DFT results

## zincblende magnesium telluride
DFT (PBE) results
εs: 8.0
lab value: MgTe (β, wurtzite, P63mc): static permittivity = 6.1